Simulation summary

| Crystal | Space group | Case | Functional | Result |
|---|---|---|---|---|
| MoSeTe | Pmn21 | - | PET-MAD-S 1.6+D3(BJ) (machine-learned potential) | minimum optical phonon frequency ω_min at the Γ point (imaginary modes negative) 12.39 cm⁻¹ |
| Pd4Ni2Si3 | Amm2 | (010) surface, 15.9 Å film | PBE | E_vac − EF 4.6 eV |